DFT results

[PBEsol + Landauer transport] the bcc W(110) / 12.3 H atoms per nm² / bcc W(110) junction, listed from the bottom up, close-packed rows parallel (remark: the same calculation in r2SCAN missed its lab check on sharp joins of pure metals; an idealized interface; a lower structure may exist): resistance-area product = 0.433 fΩ m², mean reflection coefficient for electrons = 27.8 %, Landauer conductance per unit cross-sectional area = 0.6424 ×10¹⁵ S/m²
[PBEsol + Landauer transport] (221̄)/(001) asymmetric tilt interface between two fcc Ir grains in the Σ3 misorientation about [11̄0] (remark: the same calculation in r2SCAN missed its lab check): resistance-area product = 0.477 fΩ m², mean reflection coefficient for electrons arriving from the (221̄) grain = 48.1 %, mean reflection coefficient for electrons arriving from the (001) grain = 49.8 %, Landauer conductance per unit cross-sectional area = 1.026 ×10¹⁵ S/m²